Calculated properties

ordered Ru₅Si₀.₅Ge₀.₅ (space group C2/m) by mBEEF (remark: doubtful: it includes the strain energy of another functional's geometry) -> excess enthalpy over a mechanical mixture of Cmmm Ru₅Ge and Cmmm Ru₅Si 1.820 meV atom⁻¹